{"formula": "one Se atom on free-standing graphene with a four-atom hole (one C and its three neighbours)", "case": "permeation TS", "xc": "r2SCAN+rVV10", "remark": "bonds of the sheet break open", "frozen-sheet ν̃_harm of the highest guest mode [cm-1]": 383, "frozen-sheet ν̃_harm of the 2nd highest guest mode [cm-1]": 321}